First-principles data

formula & system & functional & nearest-neighbor In–Se distance (4 Se atoms) [angstrom] & In–Se bond-stretching stiffness for each of the 4 Se atoms closest to In [eV/Å²] \\
\hline
sphalerite ZnSe & In on the Zn site, q = +1 & GGA-PBEsol & 2.58 & 5.9 \\